Calculated properties

Compound, Symmetry, System, Method, Remark, Result
elementary step RuCl(CO)2* + * → RuCl(CO)* + CO* on Al-terminated RuAl(100), -, -, r2SCAN+rVV10//rev-vdW-DF2, the same calculation in rev-vdW-DF2 missed its lab check, activation energy from the adsorbed reactant 1.69 eV
"acetic acid adsorbed on Si0.5Ge0.5(100)-(2×1), with one H on each dimer atom", -, "not dissociated, surface concentration 0.82E14 cm-2", HSE06-D3//r2SCAN+rVV10, "not checked against measurements; one random arrangement of the alloy; at best metastable, as a reacted form is lower in r2SCAN+rVV10", "energy of adsorption, negative when adsorption is favorable -0.38 eV"
RuSi, "Pm-3m, cubic", "randomly distributed substitutional Ru on Si sites, 12% of Si sites, equivalent to 6.1 per 100 total lattice sites", r2SCAN on PBEsol geometries, -, "g(E_F), electronic density of states per atom at the Fermi level 0.29 states/(eV atom)"
the aqueous cleavage of the Y-O bond of YCl2(H2O)-OY(OH)2(H2O) (a cluster model of Y2O3) by H2O2 (keeping its O-O bond), -, "3 further explicit waters, etchant at 1 mol/L, a path on which the metal first binds the new group", ωB97M-V/SMD//B3LYP-D4, "this method missed its lab check; includes the metal's uptake of water; the metal may hold too few waters; forms with a further bridge, which can be much lower, were left out", "Gibbs free energy of the reactant complex relative to the separated reactants at 25 °C -85.2 kJ mol⁻¹; activation free energy from the separated reactants to the first transition state (Y–O bond formation) at 25 °C -51.9 kJ mol⁻¹; G_rel of the 1st intermediate (intact bond, new metal-bound group other than H2O, T = 25 °C, referenced to separated reactants) -82.4 kJ mol⁻¹; Gibbs energy of the 2nd intermediate with respect to the infinitely separated reactants at 25 °C (bond retained, new group other than water coordinated to the metal) -96.8 kJ mol⁻¹; free energy of the third transition state (2 hydrogen transfers) relative to the isolated reactants at 25 °C -60.5 kJ mol⁻¹; ΔG of INT3 vs. separated reactants (bond intact, new ligand other than H2O on the metal, 25 °C) -64.1 kJ mol⁻¹"